First-principles data

Compound & Space group & Functional & Result \\
\hline
Hf2IrGa3 & Cm & r2SCAN meta-GGA & elastic constant (C46) 2.0 GPa \\
SrLaPt2Ge4 & Amm2 & r2SCAN meta-GGA & elastic constant (C11) 143 GPa; elastic constant (C12) 60.3 GPa; elastic constant (C13) 90.6 GPa; elastic constant (C22) 132 GPa; elastic constant (C23) 58.9 GPa; elastic constant (C33) 150 GPa \\
Nb2Ge & Pnma & r2SCAN meta-GGA & elastic constant (C44) 111 GPa; elastic constant (C55) 82.5 GPa; elastic constant (C66) 142 GPa \\
C20H16N2O2 & P-1 & r2SCAN+rVV10 & elastic constant (C45) -1.0 GPa; elastic constant (C46) 6.9 GPa; elastic constant (C56) -5.8 GPa \\
C2H10N2Nd2O16S4 & P-1 & r2SCAN+rVV10 & elastic constant (C11) 99.0 GPa; elastic constant (C12) 31.1 GPa; elastic constant (C13) 34.0 GPa; elastic constant (C22) 92.0 GPa; elastic constant (C23) 30.0 GPa; elastic constant (C33) 64.1 GPa \\
Ga2Li2GeS6 & Fdd2 & r2SCAN meta-GGA & elastic constant (C44) 12.3 GPa; elastic constant (C55) 22.0 GPa; elastic constant (C66) 19.4 GPa \\
Ga2RhFe & P4/mmm & r2SCAN meta-GGA & elastic constant (C11) 277 GPa; elastic constant (C12) 89.5 GPa; elastic constant (C13) 122 GPa; elastic constant (C33) 207 GPa; elastic constant (C44) 71.5 GPa; elastic constant (C66) 84.3 GPa \\
ScMg2Ga6 & P6/mmm & r2SCAN meta-GGA & elastic constant (C11) 106 GPa; elastic constant (C12) 60.6 GPa; elastic constant (C13) 56.6 GPa; elastic constant (C33) 78.9 GPa; elastic constant (C44) 32.5 GPa \\
LaSc3Se6 & P21/m & r2SCAN meta-GGA & elastic constant (C44) 40.1 GPa; elastic constant (C55) 32.2 GPa; elastic constant (C66) 30.1 GPa; elastic constant (C15) 9.8 GPa; elastic constant (C25) 0.8 GPa; elastic constant (C35) -8.3 GPa \\
BaSm2Ti3O10 & Cmcm & r2SCAN meta-GGA & elastic constant (C44) 69.1 GPa; elastic constant (C55) 98.7 GPa; elastic constant (C66) 47.1 GPa \\
Al2Sr3As4 & C2/c & r2SCAN+rVV10 & elastic constant (C11) 98.7 GPa; elastic constant (C12) 23.9 GPa; elastic constant (C13) 33.4 GPa; elastic constant (C22) 120 GPa; elastic constant (C23) 25.7 GPa; elastic constant (C33) 81.0 GPa \\
InPtPd4Ge & P4/mmm & r2SCAN meta-GGA & elastic constant (C11) 225 GPa; elastic constant (C12) 146 GPa; elastic constant (C13) 138 GPa; elastic constant (C33) 230 GPa; elastic constant (C44) 67.8 GPa; elastic constant (C66) 77.2 GPa \\